Calculated properties

We ran rev-vdW-DF2 on COOH(ads) → CO2(ads) + H(ads) on tetragonal MoSi2(110) (Mo/Si termination) and found that its length of the breaking O-H bond in the transition state is 1.33 Å, its TS imaginary mode frequency with a frozen slab (absolute value) is 1272 1/cm, its Bader charge on the adsorbate in the transition state (net) is -0.72 e and its zero-point energy correction to the forward activation energy is -0.21 eV.